Calculated properties

PET-OMat-S (machine-learned potential) predicts that Mo$_2$CrNbC$_2$N$_2$ in P$\bar{3}$m1, trigonal (+3% uniaxial strain along [11-20]) has a strain energy of 12.18 meV per atom and a uniaxial tensile stress (negative in compression) of 12.72 GPa.
MACE-MPA-0 (machine-learned potential) gives Ba2BiTaO6 in C2/m (-1.5% biaxial strain in the (010) plane) a strain energy of 5.399 meV per atom and an average in-plane normal stress (+ tensile, − compressive) of -3.608 GPa.
rigid-ion Morse (force field) predicts that MgZnO2 in P3m1 (+3% uniaxial strain along [11-20], other dimensions held) has a strain energy of 6.115 meV per atom and a uniaxial tensile stress (negative in compression) of 5.396 GPa.
DFT (PBEsol) gives In$_2$CdSiO$_6$ in R3, rhombohedral (+3% uniaxial strain along [0001]) a strain energy of 5.928 meV per atom and a uniaxial tensile stress (negative in compression) of 5.871 GPa.
DFT-LDA predicts that zinc-blende SiGe in F-43m (-3.6% uniaxial strain along [001]) has a strain energy of 9.261 meV per atom and a uniaxial tensile stress (negative in compression) of -3.755 GPa.
Stillinger-Weber (force field) predicts that wurtzite CdTe in P6$_3$mc, hexagonal (+1.5% shear strain between [0001] and [11-20]) has a strain energy of 0.342 meV per atom and a shear stress of 0.212 GPa.
MACE-MPA-0 (machine-learned potential) gives BiCdAsO$_5$ in P$\bar{1}$, triclinic (+1.5% biaxial strain in the (001) plane) a strain energy of 1.890 meV per atom and an average in-plane normal stress (+ tensile, − compressive) of 1.277 GPa.
SevenNet-l3i5 (machine-learned potential) predicts that Ta3Pb in I-42m (-3% biaxial strain in the (110) plane) has a strain energy of 5.965 meV per atom and an average in-plane normal stress (+ tensile, − compressive) of -3.097 GPa.
rev-vdW-DF2 gives the tin bismuth selenide SnBiSe$_3$ in R$\bar{3}$, rhombohedral (+1.6% biaxial strain in the (0001) plane, other dimensions held) a strain energy of 3.889 meV per atom and an average in-plane normal stress (+ tensile, − compressive) of 1.328 GPa.
CHGNet 0.3.0 (machine-learned potential) gives the Pu-Co compound Pu$_2$Co in P$\bar{6}$2m, hexagonal (+3.6% biaxial strain in the (0001) plane, other dimensions held) a strain energy of 26.51 meV per atom and an average in-plane normal stress (+ tensile, − compressive) of 5.104 GPa.
GFN1-xTB (tight binding) predicts that Ti6O in P-31c (-1% biaxial strain in the (0001) plane) has a strain energy of 2.026 meV per atom and an average in-plane normal stress (+ tensile, − compressive) of -2.749 GPa.
DFT (r2SCAN) gives ilmenite NbLiO$_3$ (+0.75% uniaxial strain along [1-100]) a strain energy of 0.252 meV per atom and a uniaxial tensile stress (negative in compression) of 1.182 GPa.